Computed values

At the r2SCAN+D4 level, (C4H5O2N3)(NH3) (P1, triclinic) shows a heat of formation of -0.41 eV per atom. At the DFT-HSE06 level, CuZnTeI (P3m1, trigonal) shows a heat of formation of -0.49 eV per atom. According to DFT-r2SCAN, Hf2S3 (R3m, rhombohedral) has a heat of formation of -1.61 eV per atom. According to DFT-r2SCAN, Ba2UN2S2 (I4/mmm, tetragonal) has a heat of formation of -1.91 eV per atom. According to DFT-r2SCAN, Li3Mg2TaO6 (C2/c, monoclinic) (spin polarisation off) has a heat of formation of -2.81 eV per atom. At the DFT-HSE06 level, K2NaP (Cmcm, orthorhombic) shows a heat of formation of -0.26 eV per atom. At the r2SCAN+rVV10 level, Hf2BCl2 (P-3m1, trigonal) shows a heat of formation of -1.62 eV per atom. According to DFT-HSE06, BaSrCaMoO6 (F-43m, cubic) has a heat of formation of -2.68 eV per atom. At the DFT-r2SCAN level, ThAgHg (P63/mmc, hexagonal) shows a heat of formation of -0.28 eV per atom. According to DFT-r2SCAN, ThFeP2 (P4/nmm, tetragonal) has a heat of formation of -0.97 eV per atom. According to DFT-r2SCAN, KTaS2 (P63/mmc, hexagonal) has a heat of formation of -1.33 eV per atom. At the DFT-HSE06 level, magnesium oxide (MgO) shows a heat of formation of -2.80 eV per atom. When it is measured, the formation enthalpy is -143.84 kcal/mol (periclase). According to DFT-r2SCAN, Li2SrAl (Fm-3m, cubic) has a heat of formation of -0.07 eV per atom. At the DFT-r2SCAN level, IrPS (Pmn21) shows a heat of formation of -0.85 eV per atom. According to DFT-r2SCAN, ThGeS (P4/nmm, tetragonal) has a heat of formation of -1.57 eV per atom. According to r2SCAN+rVV10, LuCl3 (P63/m) has a heat of formation of -2.58 eV per atom. As measured, LuCl3 (C2/m) has a formation enthalpy of -227.8 kcal/mol, or -2.47 eV/atom (298 K, solution calorimetry). At the DFT-r2SCAN level, CuPt-ordered InGaAs2 (R3m, rhombohedral) shows a heat of formation of -0.39 eV per atom. At the r2SCAN+rVV10 level, Rb2PdI6 (I4/mmm) shows a heat of formation of -0.87 eV per atom. At the DFT-r2SCAN level, NaMo2SbO8 (C2) shows a heat of formation of -2.00 eV per atom. According to r2SCAN+rVV10, Ba2SrHg2 (I4/mmm, tetragonal) has a heat of formation of -0.49 eV per atom. According to r2SCAN+rVV10, ScTiP2 (R-3m, rhombohedral) has a heat of formation of -1.47 eV per atom. At the DFT-r2SCAN level, Sr5HgGe2 (I4/mcm, tetragonal) (spin polarisation off) shows a heat of formation of -0.58 eV per atom. According to DFT-r2SCAN, Na3Sb(AsF6)2F6 (R-3) has a heat of formation of -2.63 eV per atom. According to DFT-r2SCAN, MgHg2ZnS4 (I-42m, tetragonal) has a heat of formation of -0.75 eV per atom. According to DFT-r2SCAN, LiBa2NpO6 (I4/m, tetragonal) has a heat of formation of -2.94 eV per atom. At the DFT-PBE level, KSbS2 (C2/c, monoclinic) shows a heat of formation of -0.76 eV per atom. According to DFT-r2SCAN, Zn2Pt3O8 (C2/m, monoclinic) has a heat of formation of -0.82 eV per atom. At the r2SCAN+rVV10 level, Sc4BI5 (C2/m) shows a heat of formation of -1.17 eV per atom. At the DFT-r2SCAN level, Ca2ZnAl2Si (P-6m2, hexagonal) shows a heat of formation of -0.33 eV per atom. At the r2SCAN+rVV10 level, TlGe2I5 (I4/mcm, tetragonal) shows a heat of formation of -0.36 eV per atom. At the r2SCAN+rVV10 level, Y4Nb3O12(AsO4) (C2, monoclinic) shows a heat of formation of -3.31 eV per atom. At the DFT-r2SCAN level, LiSc3O (Pm-3m, cubic) shows a heat of formation of -1.15 eV per atom.